Calculated properties

Task: estimate the PBEsol result for the CrB-type VB (001) surface (film thickness 5.9 Å).
Answer: average DOS within approximately ±0.2 eV of the Fermi level 0.505 states/eV per atom

Q: What does PBEsol give for MgTaVO6 [Amm2]?
A: The transverse acoustic velocity v$_T$ in polycrystalline form is 2.171 km/s and the Debye temperature from elastic wave velocities is 290.9 K.

Q: What does r2SCAN give for a (010) film of TiGeSi (about 9 Å thick (on the ordered crystal's own axes), with Pd for the outermost Ge)?
A: The average DOS within approximately ±0.2 eV of the Fermi level is 0.667 states/eV per atom.

Task: estimate the PET-OMAD-S (machine-learned potential) result for Ga$_4$Al$_2$SbAs$_5$ [No. 8].
Answer: bulk modulus B 61 GPa